When substitutional hydrogen on an oxygen site, H_O, in amorphous indium gallium zinc oxide (In:Ga:Zn = 4:2:3) (averaged over sites, Fermi level at EC, chemical potentials from ½O2 and ½H2) is calculated with DD-PBE0 (remark: a learned potential made the glass; not checked against measurements; some of its traps are shallow in r2SCAN, and may ionise in a larger cell), the formation energy in charge state -1 is 4.34 eV.